Computed values

1. Si, substitutional selenium atom complexed with a substitutional aluminum atom (SeSi–AlSi), charge 0, spin 1/2, about C3v symmetry, nucleus: Si with 4 Si at 2.36 Å, 3.86 Å from the atom with the most spin, mean of 3 alike: HSE06 hybrid DFT (remark: probably depends on the cell's size; the isotropic part lacks core polarization) isotropic ²⁹Si hyperfine coupling a -11.9 MHz, axial ²⁹Si hyperfine coupling b (A∥ = a + 2b) -0.67 MHz
2. 4H-SiC (space group P6_3mc, #186), carbon interstitial complexed with a vanadium-for-silicon substitution, 4H polytype, charge +1, spin 1, on the quasi-cubic site of Si, about C3v symmetry, nucleus: Si with 4 C at 1.86 to 1.92 Å, 3.93 Å from the atom with the most spin, mean of 3 alike: HSE06 hybrid DFT (remark: the ground state is unsure; the isotropic part lacks core polarization) isotropic ²⁹Si hyperfine coupling a -11.2 MHz, axial ²⁹Si hyperfine coupling b (A∥ = a + 2b) -1.74 MHz